| crystal | case | method | remark | longitudinal sound velocity v33^D [km/s] |
|---|---|---|---|---|
| GaN (wurtzite), Y content 16.7% of cation sites | (0001) film, εxx = εyy = -2%, single SQS cell (Ga₄₀Y₈N₄₈) | DFT (r2SCAN) | not checked against measurements | 7.35 |
| wurtzite AlN alloyed with Mg and Ti at 12.5% and 12.5% of the cation sites, respectively | no applied stress, one SQS realization with cell contents Al₃₆Mg₆Ti₆N₄₈ | DFT (PBEsol) | - | 9.35 |
| wurtzite AlN doped with Be on 18.8% of cation sites and charge-compensated by vacancies on 6.25% of the N sites | no applied stress, one SQS realization with cell contents Al₃₉Be₉N₄₅ | r2SCAN+rVV10 | - | 10.75 |
| wurtzite ZnO doped with Ga (4.17% of cation sites), charge-compensated by cation vacancies (2.08% of cation sites) | no applied stress, one SQS realization with cell contents Zn₄₅Ga₂O₄₈ | hybrid DFT (HSE06) | not checked against measurements | 6.29 |